Calculated properties

[r²SCAN with independent particles and HSE06's gap, at 589 nm] RbKBi2O6 (R3), gap: HSE06, wavelength: 589, thickness: 500: n at 589 nm (for ħω < direct E_g) = 2.06, birefringence at 589 nm (if below the direct band gap) = 0.098
[DFT (r2SCAN)] Na16W5Mo3O32 (P-43m): cell volume per atom = 13.4 Å^3/atom
[hybrid DFT (HSE06)] Rb2Pd(NO2)2Cl2 (Cmce): theoretical min. direct gap = 3.67 eV, calculated density = 3.04 g/cm3, ΔE vs. competing phases = 58 meV per atom
[DFT (r2SCAN)] Si: the Si(001) surface with 1 C, 1 Si, 1 Sn and 2 H added, structure 854b0e: net change in energy since the start = -2.60 eV
[HSE06, with the vacuum from r²SCAN+rVV10] wurtzite ZnTe (10-10) (P63mc): HSE06-calculated ionization energy (IE) = 5.58 eV, hybrid-functional (HSE06) electron affinity at the most stable facet = 3.13 eV; vs expt.: ZnTe (phase not stated): ionisation energy 5.76 eV (photothreshold); ZnTe (zincblende, F-43m): electron affinity 3.53 eV (300 K)
[DFT-PBE] SrTh2Au2Si4 (P-6m2): calculated density = 8.66 g/cm3, E_coh per atom = 5.01 eV atom⁻¹, electronic density of states at the Fermi level N(E_F) = 0.29 per eV per atom
[DFT (r2SCAN)] Heusler LuCu2In (110) (Fm-3m): specific surface energy = 1.40 J m-2
[DFT (r2SCAN)] BaRu2SiAs (I4mm): theoretical band-gap energy = 0.00 eV
[hybrid DFT (HSE06)] Tm2S3 (R-3c) (remark: 4f levels left out): theoretical band-gap energy = 3.42 eV; vs expt.: Tm2S3 (cubic): band gap 2.43 eV
[VASP (PBEsol)] niobium-doped MoS2 with a dopant concentration of 10^19 cm⁻³, grown at 700 °C and anion share 0.7 (remark: in holes, at the solubility limit): log₁₀ of the upper limit on doping in cm⁻³ = 20.64
[VASP (LDA)] Al displaced from its lattice site in AlAs at +0.5% strain: return barrier = 0.533 eV, relaxation volume of the pair = -5.12 Å3
[HSE06+D3] ThBeAsN (R-3m): cell volume per atom = 16.8 Å^3/atom
[VASP (PBEsol with hybrid band edges)] niobium-doped MoSe2 with a dopant concentration of 10^20.7 cm⁻³, grown at 700 °C and anion share 1: common logarithm of the number of holes per cubic centimeter = 20.70, acceptor ionisation energy = 0.147 eV, solid solubility as log10(atoms/cm³) = 20.08, dopant supersaturation = 0.426 eV
[r²SCAN+rVV10] Cs2Ru3Ir3P5 (I-4m2): magnetic moment per atom = 0.00 μ_B/atom
[DFT-PBE] Na2SiTeO6 (P-1): cell volume per atom = 12.0 Å^3/atom
[DFT (r2SCAN)] NiSi3As (P-3m1): calculated density = 4.13 g/cm3, E_coh per atom = 4.54 eV atom⁻¹, electronic density of states at the Fermi level N(E_F) = 0.121 per eV per atom
[HSE06+D3] HgAl2Te4 (I-42m): theoretical min. direct gap = 2.05 eV, calculated density = 6.00 g/cm3, ΔE vs. competing phases = 9 meV per atom; vs expt.: HgAl2Te4 (phase not stated): density 5.81 g/cm³ (defect chalcopyrite structure uncertain)
[r²SCAN+rVV10] BaCaRuSi (P4/nmm): cell volume per atom = 29.8 Å^3/atom
[DFT (r2SCAN)] BaMgPF (P4/nmm): magnetic moment per atom = 0.00 μ_B/atom
[DFT (r2SCAN)] Ir2ZnB (P63/mmc): formation energy from the elements = -0.28 eV atom⁻¹
[VASP (PBE, rigid bands)] Cl/Si2/Br (1.5% compression, 8E12 holes/cm²): energy-gap Stark shift = -15 meV, V_g = -1.44 V, capacitive equivalent thickness = 1.56 nm
[VASP (PBE, initial state)] HO–Si–CH2–Si–OCH3 surface dimer under −1% strain: shift of the oxygen 1s core level = -1.03 eV, Si 2p chemical shift for the right-hand atom = 0.57 eV
[RPBE] Nd2NiIrC4 (Pmm2), (100) surface: RPBE-calculated carbon adsorption energy ΔE_C* = 2.62 eV
[DFT-PBE] B2 PtAl: calculated density = 12.49 g/cm3, ΔE vs. competing phases = 115 meV per atom, E_coh per atom = 5.41 eV atom⁻¹, electronic density of states at the Fermi level N(E_F) = 0.33 per eV per atom; vs expt.: PtAl (P213): density 12.8 g/cm³ (X-ray)